Computed values

| formula | case | method | WBI(Hf–O_leaving) | central Hf atomic charge (IAO) [e] | intrinsic atomic orbital (IAO) charge of the departing oxygen [e] | WBI of the forming Hf–F bond |
|---|---|---|---|---|---|---|
| the second transition state in the aqueous cleavage of the Hf-O bond of Hf(OH)3-OY(OH)2(H2O) (a cluster model of doped or mixed HfO2) by HF2⁻ | 3 further explicit waters, etchant at 1 mol/L, a path on which the metal first binds the new group; at this point: Hf-F forms | ωB97M-V/SMD//B3LYP-D4 | 0.50 | 1.73 | -0.82 | 0.14 |